Computed values

Sc3PtGa5 in P-62m
functional: HSE06
calculated energy gap: 0.00 eV

CaLaLuZn in I4/mmm
functional: PET-OMat-S (machine-learned potential)
formation enthalpy: -0.10 eV/atom

Ti3MoC4 in R-3m
functional: optB88-vdW
mean atomic volume: 10.2 Å3/atom

CdAlAsTe in R3m
functional: PBEsol
CBM effective mass: 0.06 m₀

Zr2TiC3 in Immm
functional: PBEsol
mean atomic volume: 11.8 Å3/atom

Ca4AsSbO in I4mm
functional: PBEsol+D3
harmonic average of the effective mass of holes over crystal directions: 0.275 m₀
GH: 38.62 GPa
Young's modulus (Voigt–Reuss–Hill average): 94.12 GPa
second-order elastic constant C11: 128.1 GPa
second-order elastic constant C12: 28.20 GPa

AsP3 in P-3m1
functional: r²SCAN
remark: doubtful: it includes the strain energy of another functional's geometry
formation enthalpy: 0.05 eV/atom

Ti4TaCo5 in P4/mmm
functional: SevenNet-0 (machine-learned potential)
formation enthalpy: -0.38 eV/atom

ordered AuGa0.5Al0.5O2 in Pnnm
functional: PBEsol
mean atomic volume: 11.5 Å3/atom

Mg2LuAg in F-43m
functional: HSE06
compression modulus: 53 GPa

OsOCl2 in Immm
functional: r2SCAN+D3(BJ)
lowest zone-center optical phonon frequency (negative if imaginary): 143.9 cm-1

BaSrPd2As2 in P-3m1
functional: PBEsol
formation enthalpy: -0.95 eV/atom

CaLa2Zn3 in P4/mmm
functional: HSE06
second-order elastic constant C33: 69.11 GPa
second-order elastic constant C44: 29.07 GPa
ν_VRH: 0.232
longitudinal acoustic velocity (polycrystalline average): 3.758 km s⁻¹
isotropic aggregate VS: 2.221 km s⁻¹
θD from the mean sound velocity: 245.2 K

Ta2Ti2Ru in I4/mmm
functional: PBEsol
ab-plane ρ × λ: 5.402 10⁻¹⁶ Ω m²
out-of-plane (c-axis) ρλ product: 23.10 10⁻¹⁶ Ω m²
ν_VRH: 0.323
longitudinal acoustic velocity (polycrystalline average): 4.959 km s⁻¹
isotropic aggregate VS: 2.538 km s⁻¹
θD from the mean sound velocity: 334.6 K

BaRh3Ge2 in P6/mmm
functional: r²SCAN
free-carrier plasma energy averaged over all directions: 4.276 eV
in-plane Drude plasma frequency: 2.614 eV
Drude plasma frequency for light polarized along c: 6.417 eV
orientationally averaged ρλ figure of merit: 19.09 10⁻¹⁶ Ω m²
ab-plane ρ × λ: 39.92 10⁻¹⁶ Ω m²
out-of-plane (c-axis) ρλ product: 9.339 10⁻¹⁶ Ω m²

ZnHfS3 in R-3c
functional: PBEsol
harmonic average of the effective mass of holes over crystal directions: 0.361 m₀
GH: 36.81 GPa
Young's modulus (Voigt–Reuss–Hill average): 97.77 GPa
largest normal-mode wavenumber at the simulation cell's Brillouin-zone center: 391.6 cm-1
ν_VRH: 0.328
longitudinal acoustic velocity (polycrystalline average): 5.099 km s⁻¹